Simulation summary

gas-phase ligand exchange Mo((CH3)3CN)2(N(CH3)2)2 + SiH2Cl2 → Mo((CH3)3CN)2(N(CH3)2)Cl + SiH2ClN(CH3)2 by ωB97M-V//ωB97X-D3(BJ) => Eckart tunnelling correction κ for the highest-energy TS at 100 °C 1, Eckart tunnelling correction κ for the highest-energy TS at 200 °C 1, Eckart tunnelling correction κ for the highest-energy TS at 300 °C 1, Eckart tunnelling correction κ for the highest-energy TS at 400 °C 1
amorphous Ga-Zn-O with Ga:Zn = 1:1, Ga atom (with a share of the trapped electrons; neighbours O at 1.94, 1.94 and 1.96 Å; nearest metal Zn at 2.41 Å; 3.87 Å from the defect) at interstitial H (charge -1; as a hydroxyl; nearest metals Zn at 2.4 Å, Ga at 2.5 Å, Ga at 2.6 Å, Zn at 2.6 Å and Ga at 2.9 Å) by r2SCAN ΔSCF (remark: not checked against measurements; a learned potential made the glass; metals trap two of the electrons; without the cell's charged background, about 0.2 eV higher per unit of positive charge) => gallium 2p core-level binding energy minus its mean value in the film without defects -0.34 eV
hydroxylated (111) surface of bixbyite-type In2O3 with a bridging OH coverage of 3.4 nm⁻², surface O atom (bonded to H and In, and to Hf of the adsorbate; 0.5 Å above the adsorbate-free surface's top heavy atom) beside reacted Hf(NEtMe)4 (turned into C12H33HfN4 (with H from the slab, on O)), coverage 0.56 per nm² by r2SCAN+rVV10 (remark: other products may be lower) => O–H bond length 0.96 Å, O–In bond length 2.21 Å, oxygen–hafnium bond distance to the adsorbate 2.11 Å
single W adatom on θ-TaN(0001), with a full layer of NH in the places of the next N by rev-vdW-DF2 (remark: the same calculation in r2SCAN+rVV10 missed its lab check on metal adatoms; an idealized termination; one such structure, met by chance) => adsorption energy from the isolated gas-phase atom, surface-incorporated or rearranged configuration -7.979 eV
silylation channel of the gas-phase SiF4 + Si2Cl6 reaction leading to SiCl3SiF3 + SiCl3F by PW6B95-D3(BJ)//ωB97X-D3(BJ) (remark: not checked against measurements) => ΔH‡ (298 K, singlet path, vs. separated reactants) 282.8 kJ mol⁻¹
hydroxylated monoclinic (-111) HfO2 with surface densities of 2.3 × 10¹⁴ cm⁻² terminal OH, 2.3 × 10¹⁴ cm⁻² bridging OH and 2.3 × 10¹⁴ cm⁻² H2O, surface Hf atom (bonded to 6 O, and to S of the adsorbate; 1.9 Å below the adsorbate-free surface's top heavy atom) beside reacted H2S (split into SH (on Hf) and H (on O)), coverage 0.76 per nm² by r2SCAN ΔSCF on r2SCAN+rVV10 geometries (remark: its lab check passed, but had no case like this; other products may be lower; less sure for a transition metal in a compound) => Hf 4f7/2 CLS relative to the substrate component 0.15 eV, initial-state Hf 4f7/2 chemical shift referenced to the substrate signal 0.11 eV, final-state (screening) contribution to the Hf 4f7/2 binding energy shift from the substrate line 0.04 eV
SiH3SiH2SiH2 on the Si-terminated IrSi(011) surface (axes b < a < c) with a precoverage of 8.9 Cl per nm², 1.57 nm² cell by rev-vdW-DF2 => net atoms-in-molecules (AIM) charge of the adsorbate 0.66 e, adsorbate-induced work function change -0.21 eV, highest-frequency harmonic mode of the adsorbate 2244 cm-1
O at a subsurface interstitial site of Ti(0001), 1.9 O atoms/nm², most stable site 2.15 to 4.3 Å deep by r2SCAN+rVV10 on rescaled rev-vdW-DF2 geometries (remark: the same calculation in rev-vdW-DF2 missed its lab check on pure metals; magnetic, but relaxed without spin) => E_abs(O) relative to gas-phase H2O minus H2 (negative = energetically favorable) -3.92 eV, energy relative to adsorbed O 0.09 eV
clean Rh(111), ordered monolayer of the amine C4H11N (R-NH2 → RNH2*, R = butyl) by optB88-vdW on rev-vdW-DF2 geometries (remark: this kind of calculation missed its lab check) => grafting density giving the lowest per-molecule energy (of 4.02, 4.6 and 5.36) 4.02 molecules/nm²
clean Si0.5Ge0.5(001)-2×1, band of the wag of SiH2 bonded to C and Si (mixed with the Si-C stretch of CH3 bonded to Si; rock of CH3 bonded to Si; one mode per cell) at the reacting site after the step SiH3CH3(g) → SiH2CH3* + H* (at the two atoms of one dimer (bare Si and bare Si)), 2.5 nm² cell by rev-vdW-DF2 (remark: the product may have lower forms) => harmonic frequency 649 cm-1
water attack facilitated by NH3(aq) on the SiN_x model cluster Si(NH2)2F-N(SiH3)2 with rupture of the Si–N bond, 3 further explicit waters, etchant at 1 mol/L, associative path by PBE0-D3(BJ)/SMD//B3LYP-D4 (remark: this method missed its lab check) => ΔG(separated reactants → reactant complex) at 25 °C 23.2 kJ mol⁻¹, G(TS1) − G(separated reactants) for Si–O formation at 25 °C 45.6 kJ mol⁻¹, ΔG(INT1, adduct) at 25 °C relative to separated reactants 34.3 kJ mol⁻¹, relative free energy at 25 °C of the adduct formed as the second intermediate, with the sum of the isolated reactants set to zero 22.1 kJ mol⁻¹, Int3 adduct free energy vs. free reactants (25 °C) -10.8 kJ mol⁻¹, ΔG of adduct intermediate IM4 with respect to the separate reactants at 25 °C 30.0 kJ mol⁻¹
SH/H-terminated Ge(100)-(2×1) (one of each per dimer, all SH on the same side of the dimer row), band of the Hf-S stretch of S bonded to Ge and Hf (mixed with the Ge-S stretch of S bonded to Ge and Hf; one mode per cell) at the reacting site after the step S-H* + HfCl4 → S-HfCl3* + HCl, 1.3 nm² cell by PBEsol (remark: the product may have lower forms) => mean bond length ⟨r⟩ of the stretching bonds 2.410 Å
YAG (YAG) in Ia-3d, No. 230, K-for-Al substitution (K_Al), on the 16a site with 6 O neighbours at a mean 1.92 Å by HSE06 (remark: a lower state may be missing; the host's gap may be too narrow) => transition level ε(-/2-) measured from the VBM 1.58 eV, transition level ε(-/2-) measured down from the CBM 4.70 eV
splitting of adsorbed SiHI2 into adsorbed SiI2 and one hydrogen adatom on the silicon-terminated (210) face of HfSi (axis lengths b < c < a) by rev-vdW-DF2 => silicon-hydrogen distance in the activated complex (bond being broken) 2.07 Å, magnitude of the imaginary vibrational wavenumber at the saddle point, slab kept rigid 769 cm-1, Bader charge on the adsorbate in the transition state (net) -1.08 e, zero-point energy correction to the forward activation energy -0.08 eV
a-HfO2/a-Al2O3 stack, O vacancy (charge +2; 5.1 Å into the amorphous HfO2 from the interface; nearest its centre are Hf at 2.4 Å, O at 2.4 Å and O at 2.5 Å) in a stack by PBEsol on HSE06 geometries (remark: atoms' shifts narrowly missed their lab check; one small model of the interface; includes a wider rearrangement of the stack) => defect-induced Hf 4f XPS binding energy shift in the initial-state approximation for the one atom of the higher-valued of 2 types located 2.7 Å from the center of the defect 0.23 eV, initial-state O 1s core-electron binding energy shift (ΔCEBE) induced by the defect on one atom lying 2.8 Å from its centre, the lower in value of 2 classes at that radius 0.36 eV, defect-induced O 1s XPS binding energy shift in the initial-state approximation for the one atom of the higher-valued of 2 types located 2.8 Å from the center of the defect 0.42 eV, initial-state contribution to the defect-induced Hf 4f binding-energy shift of an atom 2.8 Å from the defect's center 0.16 eV, initial-state contribution to the defect-induced O 1s binding-energy shift of an atom 2.9 Å from the defect's center 0.24 eV, defect-induced O 1s BE shift without final-state effects (mean of 2 atoms 3.1 Å from the defect center) 0.31 eV
tungsten in Im-3m, No. 229, Al_W-O_i pair, 108-site supercell by r2SCAN (remark: not checked against measurements; the interaction reaches far, so further shells and periodic images may matter) => binding energy of the lowest-energy configuration found (positive = attractive) 1.541 eV
gallium phosphide in F-43m, No. 216, cleavage fracture on (111) planes, cut between atomic planes 2.36 Å apart, with Ga outermost on one side and P on the other by r2SCAN (remark: on a k-mesh that may miss the band edges) => calculated energy gap E_g with the separation across the cleavage plane rigidly increased by 1.4 Å 0.00 eV, calculated energy gap E_g with the separation across the cleavage plane rigidly increased by 1.9 Å 0.00 eV, calculated energy gap E_g with the separation across the cleavage plane rigidly increased by 2.6 Å 0.00 eV, calculated energy gap E_g with the separation across the cleavage plane rigidly increased by 3.6 Å 0.00 eV
clean MgO(100) surface, ligand transfer O* + PCl3 → O-PCl2* + Cl*, which hands Cl to a top Mg atom (originally bonded to 5 O), 1.41 nm² cell by r2SCAN+rVV10 (remark: not checked against measurements; a higher saddle may lie on the way; the saddle covers only a later part of the step; the saddle may be that of another motion) => activation barrier relative to the adsorbed state 0.55 eV, relative energy of the transition state, with the separated reactants as zero -1.04 eV
intermediate in the gas-phase oxidative addition of CH4 to RuCl2(CO)2 to give RuH(CH3)Cl2(CO)2, singlet, with both the old and the new bonds by ωB97X-D3(BJ) => entropy relative to the separated reactants at 298 K and 1 bar -124.0 J/(mol K), Hirshfeld charge of the first reactant fragment -0.12 e
cobalt disilicide in Fm-3m, No. 225, indium atoms randomly occupying silicon lattice sites, 2.9 per 100 lattice sites, or 4% of the Si sites by LDA on PBEsol geometries => DOS at E_F 0.37 states/(eV atom)
Mg atom inserted into amorphous ZrSiO4, charge +2, Fermi level at mid-gap, mean over cells' lowest sites by r2SCAN+rVV10 on r2SCAN geometries (remark: not checked against measurements; a learned potential made the glass) => solution energy with bulk magnesium as the reference state -3.83 eV, formation energy with μ_Mg set to the energy of an isolated Mg atom -5.65 eV
wurtzite GaN in P63mc, Ca on Ga's site next to interstitial F, charge -1, spin 1/2, about C1 symmetry, nucleus: Ca with 1 F at 2.19 Å and 4 N at 2.22 to 2.40 Å, part of the defect, 2.4 Å from the atom with the most spin by r2SCAN on HSE06 geometries (remark: the sign means little, as η is near 1) => ⁴³Ca nuclear quadrupole coupling constant 3.74 MHz
4H-SiC (P63mc) with Pb on 1.56% of the C sites (7.6×10²⁰ cm⁻³), periodic array of neutral dopants, site beside 4 Si (hexagonal), at the undoped r2SCAN lattice, site symmetry 3m by r2SCAN (remark: not checked against measurements; another form is close in energy, and other methods may prefer it) => avg. NN bond length at the Pb atom 2.303 Å, smallest interatomic separation between Pb and its nearest neighbors (NN) 2.300 Å, largest first-shell Pb–neighbor separation 2.311 Å, Pb displacement from the substitutional site 0.02 Å, ⟨d_NN⟩ of the replaced atom in the pure host 1.886 Å, mean Δa/a_0 (free cell) 0.641 %
dimerized Si(100) (2×1) with a monolayer of Cl, one on each dimer atom, Ti atom (in I3Ti; bonded to 3 I, and to Cl of the surface) of reacted TiI4 (split into ClI3Ti (with Cl from the slab, with no bond to the surface) and I (on Si)), coverage 0.85 per nm² by r2SCAN on r2SCAN+rVV10 geometries (remark: other products may be lower; less sure, as electrons probably drifted into a level that the hole pulls down) => Ti Bader charge (core-hole state, incl. hole charge) 1.37 e, Bader electron gain ΔN of the adsorbate in response to core ionization (overestimates the transferred charge) 0.37